First-principles data

## LiGaGeS$_4$ (I-4)
r2SCAN+rVV10 results
formation energy: -0.9 eV per atom

## NaLi2Br3 (Cc)
DFT-r2SCAN results
largest coupling of a longitudinal thickness vibration: 15.7 %
largest longitudinal piezoelectric strain coefficient: 38.1 pC/N
largest longitudinal piezoelectric stress coefficient: 0.49 C/m²
largest longitudinal piezoelectric voltage coefficient: 510.4 mV m/N
hydrostatic piezoelectric coefficient: 6.8 pC/N
largest piezoelectric shear coefficient: 47.6 pC/N

## tetragonal Li2InBTe4 (#82)
DFT-HSE06 results
theoretical band gap: 2.5 eV

## AgPbCl3 (R3c)
the Bethe-Salpeter equation (on r2SCAN's bands) results
height of the lowest singlet exciton above the lowest triplet: 145.0 meV
binding energy of the lowest singlet exciton by the Bethe-Salpeter equation: 0.692 eV
height of the first bright exciton above the lowest singlet: 218 meV